Simulation summary

With PBEsol on HSE06 geometries, we obtain for Al on La's site in hexagonal La2O3 (P-3m1) (charge -1, spin 1/2, about Cs symmetry, nucleus: La with 7 O at 2.34 to 2.77 Å, 4.09 Å from the atom with the most spin, mean of 2 alike) (remark: hardly checked against measurements for such a metal; the cell is far too small for this state; the orbital term is left out, and may be large; the isotropic part lacks core polarization) an isotropic HFCC for lanthanum-139 of 14.1 MHz and an anisotropic ¹³⁹La hyperfine coupling constant b (A∥ = a + 2b) of -0.24 MHz.

With HSE06 hybrid DFT, we obtain for La on Hf's site next to interstitial H in monoclinic HfO2 (P21/c) (charge -1, spin 1/2, about C1 symmetry, nucleus: La with 7 O at 2.24 to 2.48 Å and 1 H at 2.83 Å, part of the defect, 3.51 Å from the atom with the most spin) (remark: hardly checked against measurements for such a metal; this charge is never the stable one; the isotropic part lacks core polarization) an isotropic HFCC for lanthanum-139 of -2.11 MHz and an anisotropic ¹³⁹La hyperfine coupling constant b (A∥ = a + 2b) of 0.76 MHz.